HSE06 ΔSCF on r²SCAN geometries predicts that interstitial Al in wurtzite AlN (P63mc) (charge -1, atom: Al with 1 N at 1.80 Å and 5 Al at 2.18 to 2.59 Å, part of the defect) (remark: such values missed their lab check, which had only other elements) has an E_B(Al 2p) − E_B(Al 2p, perfect crystal) of -2.92 eV.